formula	case	functional	remark	result
(101) face of alpha-cristobalite SiO$_2$ carrying 4.9 hydroxyls per square nanometre as single silanols	N atom (in C7H10HfN; bonded to 2 C and Hf; accepting an H bond from O) of the adsorbed product of the step O-Hf(C5H5)(NMe2)2* → O-Hf(C5H5)(NMeCH2)* + HNMe2 (earlier: HfCp(NMe2)3 binds at O-H and loses NMe2 as HNMe2), areal coverage of 0.61 per square nanometer	PBEsol ΔSCF on r2SCAN+rVV10 geometries	its lab check passed, but had no case like this; the product may have lower forms	N 1s core-electron binding energy (CEBE) from the adsorbate-free substrate's vacuum level on a scale anchored to one measured line 402.95 eV
β-Si$_3$N$_4$(0001) surface with 6.0 NH$_2$ and 6.0 NH groups per nm²	surface N atom (bonded to H and Si, and to Ir of the adsorbate; accepting an H bond from N; 0.2 Å above the adsorbate-free surface's top heavy atom) beside the adsorbed product of the step N-H* + Ir(acac)3 → N-Ir(acac)2* + Hacac, areal coverage of 0.67 per square nanometer	PBEsol ΔSCF on r2SCAN+rVV10 geometries	its lab check passed, but had no case like this; the product may have lower forms	N 1s core-electron binding energy (CEBE) from the adsorbate-free substrate's vacuum level on a scale anchored to one measured line 400.45 eV; XPS chemical shift of N 1s from the substrate component -0.10 eV